Calculations on CaIrVO6 (C2/c) with DFT-r2SCAN yield a field gradient Vzz (Ca) of -2.42 ×10²¹ V/m², a field gradient's asymmetry (Ca) of 0.09, a quadrupole coupling size (Ca) of 2.39 MHz, a highest NQR line (Ca) of 0.512 MHz, a field gradient Vzz (V) of 3.91 ×10²¹ V/m² and a field gradient's asymmetry (V) of 0.72.
With DFT-r2SCAN, we obtain for Y2Ni4AuAs3 (P-4m2, tetragonal) a field gradient Vzz (Y) of -2.13 ×10²¹ V/m² and a field gradient's asymmetry (Y) of 0.16.
With DFT-r2SCAN, we obtain for BiSc6S4 (Cmcm, orthorhombic) a field gradient Vzz (Bi) of -27.1 ×10²¹ V/m², a field gradient's asymmetry (Bi) of 0.61, a quadrupole coupling size (Bi) of 276 MHz and a highest NQR line (Bi) of 44.7 MHz.
Calculations on C8H5BF3IO4 (P-1, triclinic) with r²SCAN+rVV10 yield a field gradient Vzz (B) of 2.91 ×10²¹ V/m², a field gradient's asymmetry (B) of 0.41, a quadrupole coupling size (B) of 2.85 MHz, a highest NQR line (B) of 1.47 MHz, a field gradient Vzz (I) of -146 ×10²¹ V/m² and a field gradient's asymmetry (I) of 0.85.
With DFT-r2SCAN, we obtain for Ba3LaInO6 (R-3c, rhombohedral) a field gradient Vzz (O) of 3.89 ×10²¹ V/m², a field gradient's asymmetry (O) of 0.44, a quadrupole coupling size (O) of 2.41 MHz and a highest NQR line (O) of 0.698 MHz.
Calculations on Lu2CdSe4 (Fd-3m) with r²SCAN+rVV10 yield a field gradient Vzz (Lu) of 0.57 ×10²¹ V/m², a field gradient's asymmetry (Lu) of 0.00, a quadrupole coupling size (Lu) of 48.5 MHz, a highest NQR line (Lu) of 10.4 MHz, a field gradient Vzz (Cd) of 0.00 ×10²¹ V/m² and a field gradient Vzz (Se) of 11.9 ×10²¹ V/m².
With r²SCAN+rVV10, we obtain for C10H18FN7STe (P-1, triclinic) a field gradient Vzz (Te) of 69.2 ×10²¹ V/m², a field gradient's asymmetry (Te) of 0.88, a field gradient Vzz (S) of -20.7 ×10²¹ V/m², a field gradient's asymmetry (S) of 0.26, a quadrupole coupling size (S) of 34.8 MHz and a highest NQR line (S) of 17.6 MHz.
With DFT-r2SCAN, we obtain for WMn4Ru (F-43m, cubic) a field gradient Vzz (Ru) of -1.45 ×10²¹ V/m², a field gradient's asymmetry (Ru) of 0.00, a quadrupole coupling size (Ru) of 16.2 MHz and a highest NQR line (Ru) of 4.85 MHz.
With DFT-r2SCAN, we obtain for V2Ni3Pt4 (C2/m, monoclinic) a field gradient Vzz (V) of 1.67 ×10²¹ V/m², a field gradient's asymmetry (V) of 0.35, a quadrupole coupling size (V) of 2.10 MHz and a highest NQR line (V) of 0.443 MHz.
With DFT-r2SCAN, we obtain for Sc4Rh5Al (P4/mmm) a field gradient Vzz (Al) of -0.98 ×10²¹ V/m², a field gradient's asymmetry (Al) of 0.00, a quadrupole coupling size (Al) of 3.46 MHz and a highest NQR line (Al) of 1.04 MHz.
Calculations on CsInO (Cmce, orthorhombic) with r²SCAN+rVV10 yield a field gradient Vzz (Cs) of 7.16 ×10²¹ V/m², a field gradient's asymmetry (Cs) of 0.78, a quadrupole coupling size (Cs) of 0.594 MHz, a highest NQR line (Cs) of 0.119 MHz, a field gradient Vzz (In) of -13.0 ×10²¹ V/m² and a field gradient's asymmetry (In) of 0.55.
With DFT-r2SCAN, we obtain for Y4RuAg3 (P4/mmm, tetragonal) a field gradient Vzz (Ru) of 2.37 ×10²¹ V/m², a field gradient's asymmetry (Ru) of 0.00, a quadrupole coupling size (Ru) of 26.4 MHz and a highest NQR line (Ru) of 7.92 MHz.
Calculations on CePdIn (P-62m, hexagonal) with DFT-r2SCAN yield a field gradient Vzz (In) of -4.21 ×10²¹ V/m², a field gradient's asymmetry (In) of 0.37, a quadrupole coupling size (In) of 78.6 MHz and a highest NQR line (In) of 13.0 MHz.
Calculations on CaCr3(BO3)4 (R32, rhombohedral) with r²SCAN+U yield a field gradient Vzz (Ca) of -1.53 ×10²¹ V/m², a field gradient's asymmetry (Ca) of 0.00, a quadrupole coupling size (Ca) of 1.51 MHz, a highest NQR line (Ca) of 0.323 MHz, a field gradient Vzz (Cr) of 3.82 ×10²¹ V/m² and a field gradient's asymmetry (Cr) of 0.35.
Calculations on HgZnTe2 (P-4m2, tetragonal) with r²SCAN+rVV10 yield a field gradient Vzz (Zn) of 1.14 ×10²¹ V/m², a field gradient's asymmetry (Zn) of 0.00, a quadrupole coupling size (Zn) of 3.37 MHz, a highest NQR line (Zn) of 1.01 MHz, a field gradient Vzz (Te) of -3.78 ×10²¹ V/m² and a field gradient's asymmetry (Te) of 0.32.
Calculations on Y2CrN4 (P21/m, monoclinic) with DFT-r2SCAN yield a field gradient Vzz (Cr) of 3.01 ×10²¹ V/m², a field gradient's asymmetry (Cr) of 0.21, a quadrupole coupling size (Cr) of 10.9 MHz and a highest NQR line (Cr) of 5.50 MHz.
With DFT-r2SCAN, we obtain for DyPdGa2 (Cmcm, orthorhombic) a field gradient Vzz (Pd) of -4.15 ×10²¹ V/m², a field gradient's asymmetry (Pd) of 0.82, a quadrupole coupling size (Pd) of 66.2 MHz, a highest NQR line (Pd) of 18.0 MHz, a field gradient Vzz (Ga) of 3.82 ×10²¹ V/m² and a field gradient's asymmetry (Ga) of 0.26.
Calculations on Ca2CeS4 (Pbam, orthorhombic) with DFT-r2SCAN yield a field gradient Vzz (Ca) of 1.61 ×10²¹ V/m², a field gradient's asymmetry (Ca) of 0.60, a quadrupole coupling size (Ca) of 1.59 MHz, a highest NQR line (Ca) of 0.327 MHz, a field gradient Vzz (Ce) of 8.93 ×10²¹ V/m² and a field gradient's asymmetry (Ce) of 0.49.
Calculations on Ti2Rh2In3 (R-3m, rhombohedral) with DFT-r2SCAN yield a field gradient Vzz (Ti) of 3.75 ×10²¹ V/m², a field gradient's asymmetry (Ti) of 0.00, a quadrupole coupling size (Ti) of 22.4 MHz, a highest NQR line (Ti) of 4.80 MHz, a field gradient Vzz (Rh) of -0.52 ×10²¹ V/m² and a field gradient's asymmetry (Rh) of 0.00.
Calculations on Cu2MnSn3S8 (R-3m, rhombohedral) with DFT-r2SCAN yield a field gradient Vzz (Cu) of 0.50 ×10²¹ V/m², a field gradient's asymmetry (Cu) of 0.03, a quadrupole coupling size (Cu) of 2.68 MHz, a highest NQR line (Cu) of 1.34 MHz, a field gradient Vzz (Mn) of 0.14 ×10²¹ V/m² and a field gradient's asymmetry (Mn) of 0.41.
With r²SCAN+U, we obtain for Sr2MnReO6 (P21/c) a field gradient Vzz (Sr) of -3.98 ×10²¹ V/m², a field gradient's asymmetry (Sr) of 0.78, a quadrupole coupling size (Sr) of 29.3 MHz, a highest NQR line (Sr) of 4.64 MHz, a field gradient Vzz (Mn) of 1.83 ×10²¹ V/m² and a field gradient's asymmetry (Mn) of 0.16.
With DFT-r2SCAN, we obtain for V3Mo3Ge2 (R32, rhombohedral) a field gradient Vzz (V) of -0.76 ×10²¹ V/m², a field gradient's asymmetry (V) of 0.71, a quadrupole coupling size (V) of 0.957 MHz, a highest NQR line (V) of 0.194 MHz, a field gradient Vzz (Mo) of 7.54 ×10²¹ V/m² and a field gradient's asymmetry (Mo) of 0.05.
Calculations on Mo3FePtN (P213, cubic) with DFT-r2SCAN yield a field gradient Vzz (Mo) of 6.52 ×10²¹ V/m², a field gradient's asymmetry (Mo) of 0.27, a quadrupole coupling size (Mo) of 3.47 MHz, a highest NQR line (Mo) of 1.03 MHz, a field gradient Vzz (Fe) of -1.06 ×10²¹ V/m² and a field gradient's asymmetry (Fe) of 0.00.
With DFT-r2SCAN, we obtain for FrY(BH4)4 (I41/a) a field gradient Vzz (Fr) of -6.45 ×10²¹ V/m², a field gradient's asymmetry (Fr) of 0.00, a field gradient Vzz (Y) of 1.90 ×10²¹ V/m², a field gradient's asymmetry (Y) of 0.00, a field gradient Vzz (B) of -0.74 ×10²¹ V/m² and a field gradient's asymmetry (B) of 0.19.